Calculated properties

According to rev-vdW-DF2, O2 on the (111) surface of iridium has a shortest O-Ir distance (adsorbate O, surface Ir) of 1.97 Å and a length of the O–O bond in the adsorbed state of 1.40 Å.